DFT results

At the mBEEF level, PtMg2Ba in Cmcm shows a D(E) averaged from about 0.4 eV below to about 0.4 eV above EF of 0.524 states/eV per atom.
At the PBEsol level, Cu3NiPt2Pd2 in P4/mmm (superlattice, 2/2 stacking) shows a D(E) averaged from about 0.4 eV below to about 0.4 eV above EF of 0.997 states/eV per atom, a spin polarization near the Fermi level of -20.34 %, a maximum local spin moment of 0.804 μ_B, a MAE per atom (> 0 for easy axis) of -0.076 meV/atom, a magnetocrystalline anisotropy energy density (positive for an easy axis) of -0.929 MJ/m³ and an orbital moment of the most magnetic element of 0.049 μ_B.
At the LDA level, HfPd2Cu in P4/mmm shows a D(E) averaged from about 0.4 eV below to about 0.4 eV above EF of 0.877 states/eV per atom.
According to PBEsol+SOC, ZnCoFeSi in Pmma (superlattice, 2/2 stacking) has a D(E) averaged from about 0.4 eV below to about 0.4 eV above EF of 0.745 states/eV per atom, a maximum local spin moment of 0.485 μ_B and a maximum absolute local orbital moment of 0.026 μ_B.
At the r²SCAN level, Mn2Fe4SnSi in P4/nmm (2 + 2 superlattice) shows a D(E) averaged from about 0.4 eV below to about 0.4 eV above EF of 0.903 states/eV per atom and a maximum local spin moment of 2.852 μ_B.
At the r²SCAN level, Pb3Ir2 in P-3m1 shows a D(E) averaged from about 0.4 eV below to about 0.4 eV above EF of 0.467 states/eV per atom.
According to r²SCAN, SnCrVC in P-3m1 has a D(E) averaged from about 0.4 eV below to about 0.4 eV above EF of 0.583 states/eV per atom, a spin polarization near the Fermi level of 12.78 % and a maximum local spin moment of 2.793 μ_B.
At the r²SCAN level, SnSi2Ge2C in Pm (superlattice, 1/1 stacking) (remark: doubtful: differences from other cells or methods may come from unequal k-meshes, smearings or other settings) shows a D(E) averaged from about 0.4 eV below to about 0.4 eV above EF of 0.104 states/eV per atom.
At the AM05 level, BiU2SbTe2 in P-4m2 (superlattice, 1/1 stacking) shows a D(E) averaged from about 0.4 eV below to about 0.4 eV above EF of 2.303 states/eV per atom, a spin polarization near the Fermi level of 86.83 % and a maximum local spin moment of 2.441 μ_B.
At the HSE06 level, SnGaIr2 in P-6m2 shows a D(E) averaged from about 0.4 eV below to about 0.4 eV above EF of 0.263 states/eV per atom.
At the r²SCAN level, Cr2LuYO8 in Pmma (superlattice, 2/2 stacking) shows a D(E) averaged from about 0.4 eV below to about 0.4 eV above EF of 0.359 states/eV per atom, a spin polarization near the Fermi level of 99.95 % and a maximum local spin moment of 1.047 μ_B.
At the HSE06 level, Nb2MgC in R-3m shows a D(E) averaged from about 0.4 eV below to about 0.4 eV above EF of 0.449 states/eV per atom.
At the r2SCAN+SOC level, AuCeSi in P6_3mc (remark: doubtful: the cells may be in different spin or electronic states, so their differences needn't come from the stated change) shows a D(E) averaged from about 0.4 eV below to about 0.4 eV above EF of 1.492 states/eV per atom, a maximum local spin moment of 0.837 μ_B and a maximum absolute local orbital moment of 0.323 μ_B.
According to r²SCAN, PtAuAl in Cmmm (1 + 1 superlattice) has a D(E) averaged from about 0.4 eV below to about 0.4 eV above EF of 0.305 states/eV per atom, a Hill-averaged shear modulus GH of 25.31 GPa, a Hill Young's modulus EH of 72.18 GPa, a Hill-averaged Poisson ratio of 0.426, a vL (polycrystal) of 3.627 km s⁻¹ and a polycrystalline transverse sound velocity of 1.304 km s⁻¹.
At the r²SCAN level, Hf2Ga in I4/mcm shows a D(E) averaged from about 0.4 eV below to about 0.4 eV above EF of 0.907 states/eV per atom.
According to r²SCAN, Au2PdCuPt2Ti2 in P-4m2 (superlattice, 2/2 stacking) has a D(E) averaged from about 0.4 eV below to about 0.4 eV above EF of 0.577 states/eV per atom.